First-principles data

When the band of the symmetric Hf-Cl stretch of Cl bonded to Hf and In (mixed with the Hf-P stretch of P bonded to Hf and three In; one mode per cell) at the reacting site after the step HfCl4 → HfCl3* + Cl* on bare InP(110) (1.5 nm² cell) is calculated with r²SCAN+rVV10 (remark: noisy force constants; the product may have lower forms), the longitudinal Cartesian force constant between the bonded atoms is 13.2 eV/Å² and the proportion of the band due to the named motion is 67 %.